Computed values

| crystal | symmetry | system | functional | remark | total magnetic moment per atom [μB/atom] |
|---|---|---|---|---|---|
| Cs2MoOBr5 | I4mm | - | DD-PBE0 | - | 0.11 |
| MoMn2Al | Fm-3m | -4.5% biaxial strain parallel to (001) | vdW-DF2 | - | 0.24 |
| Be3Mn3Se4Te2 | P3m1 | - | PBEsol+SOC | not the ground state | 1.19 |
| Fe7NiN2 | I4/mmm | - | rev-vdW-DF2 | - | 1.75 |
| MnGa | P213 | - | SCAN | - | 1.61 |
| PdNi2Al | P4/mmm | P = 7.5 GPa | r²SCAN | - | 0.21 |
| WCrSi2C4 | P3m1 | on the lattice of WMoSi2C4 | r²SCAN | - | 0.29 |
| RhAuAg4 | Pmmm | - | BLYP | - | 0.07 |
| CaMo2O4 | I41/amd | +2.4% uniaxial strain parallel to [100] | GGA-PBEsol | - | 0.00 |
| MgNiSb | F-43m | in the InNiSb lattice | r2SCAN+rVV10 | - | 0.00 |
| Ti3Mg2 | R-3m | -2.4% biaxial strain parallel to (0001) | LDA+SOC | - | 0.33 |
| NbIrCo4 | F-43m | - | HSEsol | - | 1.33 |
| FeNi2HgN | P4/mmm | in the FeNi2ZnN lattice | LDA (VWN) | - | 0.35 |
| Cu2NiSiO4 | P2/m | +0.8% uniaxial strain parallel to [001] | HLE17 | - | 0.25 |
| NbNiCo4 | F-43m | - | LDA | - | 0.65 |
| MgMn2Se2Te | Imm2 | - | GGA-PBEsol | not the ground state | 1.67 |